Simulation summary

NiCr3Ru4(BO3)8 (space group R-3), element: B by DFT (r2SCAN) -> principal EFG component Vzz at B 2.78 10²¹ V/m², boron quadrupole asymmetry parameter 0.00, ¹¹B quadrupole coupling constant CQ 2.73 MHz, zero-field NQR transition frequency of ¹¹B 1.37 MHz